Simulation summary

## WC in P-6m2, randomly placed O atoms on C sites, 11.8 per 100 lattice sites, or 24% of the C sites
PBEsol results
typical nearest-neighbour O–O separation: 2.74 Å
typical separation of O from its nearest C neighbour: 2.79 Å
typical separation of O from its nearest W neighbour: 2.16 Å
typical nearest-neighbour C–C separation: 2.85 Å
typical separation of C from its nearest W neighbour: 2.16 Å
typical nearest-neighbour W–W separation: 2.80 Å

## ruthenium monosilicide in Pm$\bar{3}$m, no. 221, randomly placed interstitial O atoms, 11.8 per 100 lattice sites
PBEsol results
remark: many defects may have changed form on relaxing; a cell changed shape, which a film might not allow
typical nearest-neighbour O–O separation: 2.80 Å
typical separation of O from its nearest Ru neighbour: 2.10 Å
typical separation of O from its nearest Si neighbour: 1.75 Å
typical nearest-neighbour Ru–Ru separation: 2.84 Å
typical separation of Ru from its nearest Si neighbour: 2.37 Å
typical nearest-neighbour Si–Si separation: 2.79 Å

## non-crystalline W$_{65}$O$_{35}$, melt-quenched
PBEsol results
remark: its elements have begun to separate, so it may depend on the cell's size; not fully relaxed; a learned potential made the glass
typical nearest O–O distance: 2.47 Å
typical separation between each O atom and its closest W atom: 2.00 Å
typical nearest W–W distance: 2.60 Å

## IrSi in Pnma, randomly placed interstitial O atoms, 3.0 per 100 lattice sites
PBEsol results
typical nearest-neighbour O–O separation: 5.47 Å
typical separation of O from its nearest Ir neighbour: 2.10 Å
typical separation of O from its nearest Si neighbour: 1.69 Å
typical nearest-neighbour Ir–Ir separation: 2.82 Å
typical separation of Ir from its nearest Si neighbour: 2.40 Å
typical nearest-neighbour Si–Si separation: 2.70 Å